DFT results

Compound, Symmetry, Case, Method, Remark, Result
Pd2P, Fm-3m, "(111) surface, 9.8 Å film", DFT-HSE06, -, work function Φ 4.38 eV
(11-20)-oriented Ni2Co3Ir surface, "P3m1, #156", film thickness 3.8 Å, HISS, -, DOS near E_F (about ±0.2 eV) 0.191 states/eV per atom; spin polarization ratio near the Fermi energy 20.46 %
Al4Ga3ZnCa2, "P-4m2, #115", "neutral Ga interstitial (Ga_i), supercell of 30 atoms", DFT-PBEsol, -, DOS near E_F (about ±0.4 eV) 0.309 states/eV per atom
CaAg3Ga2, P6/mmm, "neutral N interstitial, 36-atom cell, from the pure elements", DFT-HSE06, doubtful: it includes the strain energy of another functional's geometry, defect formation enthalpy ΔH_f 0.74 eV
Sc5Si3, "P6_3/mcm, #193", "Nb dopant on a Sc site (NbSc) (8-fold site), sublattice concentration 1/30", r2SCAN+SOC, -, DOS near E_F (about ±0.4 eV) 0.618 states/eV per atom
La3NTe3, "C2/m, #12", "C dopant on a N site (CN), sublattice concentration 1/4", DFT-r2SCAN, -, net spin magnetization integrated over the cell 1 μB; maximum local spin moment 0.276 μB
Y3Rh2Au3, -, "(10-10) film, about 12 Å thick (on the ordered crystal's own axes)", HISS, -, calculated E_gap 0.00 eV
IrMoSi, "Pnma, #62", "As dopant on a Si site (AsSi), sublattice concentration 1/8", DFT-r2SCAN, -, length of lattice vector a 6.165 angstrom; b-axis length 3.900 angstrom; unit-cell parameter c 7.094 angstrom; average bond length at the dopant site (9 nearest neighbors) 2.592 angstrom; per-atom volume change ΔV/V_0 0.709 %